DFT results

| formula | symmetry | case | method | remark | result | experiment |
|---|---|---|---|---|---|---|
| Al2O7Si2 | C2/c | (001) surface plane, film 8.8 angstroms in thickness | DFT-PBEsol | - | computed Eg 4.75 eV | - |
| WVS3Se | P3m1 | Bi substituting for Se, 1 in 4 | PET-OMat-S (machine-learned potential) | doubtful: it includes the strain energy of another functional's geometry | energy of substitution 1.95 eV | - |
| wurtzite LiBr | P63mc | neutral Br vacancy, 36-atom cell | PBE0 | - | computed max. energy gap near EF 3.841 eV; computed E_LUMO − E_HOMO 2.007 eV; total spin moment ms of the cell 1 μB; largest atomic spin magnetic moment 0.013 μB | undoped LiBr (rock salt, Fm-3m): band gap 7.6 eV (mostly low-temperature values) |
| SnCdSeTe | R3m | In substituting for Sn, 1 in 7 | rVV10 | - | cell length a 4.343 Å; lattice parameter c 21.07 Å; average bond length at the dopant site (6 nearest neighbors) 3.137 Å; per-atom volume change ΔV/V0 -0.332 % | - |
| O4VW | Cmmm | (010) surface plane, film 6.9 angstroms in thickness | DFT-PBE | - | total magnetic moment per atom 0.38 μB/atom | - |
| MoS4Te4W3 | Pm | neutral point defect H(i), simulation box of 24 atoms | DFT-PBE | - | D(E) averaged from about 0.4 eV below to about 0.4 eV above EF 0.291 states/eV per atom | - |
| Ge2ZrTiO8 | P2/m | - | MACE-MPA-0 (machine-learned potential) | - | volume 10.9 Å^3/atom | - |
| GePbSSe | Pmn2_1 | - | DFT-PBEsol | - | cell length a 4.024 Å; unit-cell edge length b 11.55 Å; lattice parameter c 4.111 Å; crystallographic density Dx 6.795 g/cm^3; avg. NN distance rNN 2.687 Å; minimum distance between any two atoms 2.618 Å | - |
| Ba2Zr6BCl17 | I4/m | - | DFT-PBE | doubtful: it includes the strain energy of another functional's geometry | ΔHf -1.99 eV per atom | - |
| GePd2PtSi3Ti | Pm | - | PET-OMAD-S (machine-learned potential) | doubtful: the cell and its end members may not have kept one structure | energy of mixing ΔE_mix (reference states: TiPt3Si3Ge and TiPd3Si3Ge, both in space group Pm) 13.79 meV per atom | - |
| orthorhombic barium chloride | Pnma | (010) surface plane, film 9.4 angstroms in thickness | DFT-r2SCAN | - | γ_surf 0.32 J/m2 | - |
| N2STi2 | Cmc2_1 | - | DFT-PBEsol | - | crystallographic density Dx 2.924 g/cm^3; avg. NN distance rNN 1.968 Å; cell length a 11.31 Å; unit-cell edge length b 5.902 Å; lattice parameter c 5.302 Å; average distance from S to its 2 nearest neighbors 2.279 Å | - |
| AgCoCu | P2_1/m | (010) surface plane, film 6.7 angstroms in thickness | DFT-PBE | - | work function φ 4.29 eV | - |
| Al3AsGaSb3 | R3m | neutral point defect V(Sb) (next to 1 Al and 3 Ga), 32-atom supercell, elemental reference states | r2SCAN+rVV10 | doubtful: it includes the strain energy of another functional's geometry | ΔEf 3.26 eV | - |
| AlPN2 | C2/m | sheet, 2 layers | rev-vdW-DF2 | - | avg. NN distance rNN 1.716 Å; thickness d from the bottommost to the topmost atom 10.15 Å; average layer spacing d_avg 6.631 Å | - |
| MoSi4W | I4_1/amd | - | DFT-PBEsol | - | cell length a 4.528 Å; lattice parameter c 15.65 Å; crystallographic density Dx 8.118 g/cm^3; avg. NN distance rNN 2.590 Å; minimum distance between any two atoms 2.583 Å | - |
| CoNiW2 | Pmmm | (110) surface plane, film 8.6 angstroms in thickness | DFT-PBE | - | D(E) averaged from about 0.2 eV below to about 0.2 eV above EF 0.982 states/eV per atom | - |
| MoSe3TaTe | P3m1 | - | rev-vdW-DF2 | - | cell length a 3.431 Å; lattice parameter c 13.23 Å | - |
| PtSSe | P21/m | sheet, 2 layers | PBE+D3(BJ) | - | avg. NN distance rNN 2.431 Å; thickness d from the bottommost to the topmost atom 7.551 Å; average layer spacing d_avg 4.921 Å | - |
| AsNiSe | P2_13 | - | DFT-PBE | - | ΔHf -0.29 eV per atom | - |
| GeLiN3Si | Cm | - | PET-OMAD-S (machine-learned potential) | - | bulk modulus B0 138 GPa | - |
| CoCu2Ni | I-4m2 | - | SevenNet-0 (machine-learned potential) | without LO-TO splitting | top zone-centre optical mode 232 cm⁻¹ | - |
| Ge2Sc2Se5 | P-3m1 | - | PET-MAD-S 1.6 (machine-learned potential) | doubtful: it includes the strain energy of another functional's geometry | ΔHf -1.11 eV per atom | - |
| TaNb3Se8 | P2/m | neutral Se vacancy (site 4 of 4), 24-atom cell | DFT-PBEsol | - | D(E) averaged from about 0.4 eV below to about 0.4 eV above EF 0.639 states/eV per atom | - |